Calculated properties

- diamond cubic Si in Fd-3m, B on Si's site next to Ga on Si's site, charge -1, spin 1/2, about C3v symmetry, nucleus: Si with 4 Si at 2.36 to 2.37 Å, 6.08 Å from the atom with the most spin, mean of 3 alike: PBEsol on HSE06 geometries (remark: probably depends on the cell's size; the isotropic part lacks core polarization) ²⁹Si isotropic hyperfine coupling constant -4.12 MHz, A_dip(²⁹Si) (A∥ = A_iso + 2A_dip) -2.72 MHz